At the HISS level, a dangling bond on a Si atom bonded to three N, with O added, near the interface of Si$_3$N$_4$ on the polar orientations of Al$_{0.25}$Ga$_{0.75}$N (1.0 Å into the amorphous Si3N4 from interface 2, the N face, (000-1), of Al0.25Ga0.75N against Si3N4) (remark: one site in one model; a metastable level in HSE06; a lower structure may be missing; the passivant also bonds to other atoms; its rebonding leaves an atom further out short of a bond; the same calculation in HSE06 missed its lab check) shows a transition level above valence band of Al0.25Ga0.75N (+1/0) of 3.51 eV.